Simulation summary

Within r²SCAN, orthorhombic Ga₅Ge₃ (Cmcm) is found to have a calculated density of 5.85 g/cm^3, an energy relative to the most stable decomposition products of 150 meV atom⁻¹, a cohesive energy per atom of 3.08 eV atom⁻¹ and a density of states at the Fermi level of 0.29 per eV per atom.
Within r²SCAN, In2SnO5 (C2/c) (no spin) is found to have a calculated density of 6.91 g/cm^3 and a cohesive energy per atom of 4.60 eV atom⁻¹.
Within r2SCAN+U, monoclinic BaCoInO₄ (P2₁/m) is found to have a calculated density of 5.59 g/cm^3 and an energy relative to the most stable decomposition products of 49 meV atom⁻¹.
Within r2SCAN+rVV10, trigonal nickel(II) telluride (P3̄m1) is found to have a net magnetization of 0.00 μ_B/atom.
BaCu3SbO5 (C2/m) was studied in r²SCAN, where its enthalpy of formation equals -1.41 eV atom⁻¹.
orthorhombic ZnNbF₆ (Pnma) was studied in r²SCAN (remark: the magnetic order is undecided), where its largest atomic magnetic moment equals 0.50 μ_B, its saturation magnetic polarisation Js equals 0.00 T and its energy change from FM to the most stable non-FM ordering equals 0.0 meV per magnetic atom.
Within r²SCAN, triclinic WCu₃ (P1̄) is found to have a net magnetization of 0.00 μ_B/atom.
The (001) surface of Mg5SeS4 (I4/mmm) was studied in r²SCAN, where its surface energy γ equals 0.39 J/m^2.
triclinic NbWO₄ (P1̄) was studied in r²SCAN, where its calculated density equals 8.25 g/cm^3, its cohesive energy per atom equals 6.71 eV atom⁻¹ and its density of states at the Fermi level equals 0.372 per eV per atom.
Within r²SCAN, orthorhombic AgScMoO₅ (Pnma) is found to have an enthalpy of formation of -2.25 eV atom⁻¹.
Within HSE06, Li6ZnV3O3H6F23 (R3) is found to have a calculated lowest direct bandgap of 5.53 eV, a calculated density of 1.89 g/cm^3 and an energy relative to the most stable decomposition products of 43 meV atom⁻¹.
Within r²SCAN, orthorhombic CaAl₄As₄S (Pmn2₁) is found to have an atomic volume of 23.0 Å³/atom.
tetragonal sodium beryllate (I4̄2d) was studied in r²SCAN, where its K0 equals 101 GPa.
Within r2SCAN+rVV10, monoclinic Ca₆As₂S₃ (C2/m) is found to have a calculated lowest direct bandgap of 1.06 eV.
monoclinic TbZrVO₆ (Pc) was studied in r²SCAN, where its calculated density equals 6.21 g/cm^3 and its energy relative to the most stable decomposition products equals 33 meV atom⁻¹.
Within derived from the RPA on formation and cohesion (on r2SCAN's orbitals), Ti2Sn (P63/mmc) is found to have a compound formation energy per tin atom in the random phase approximation of -1.23 eV.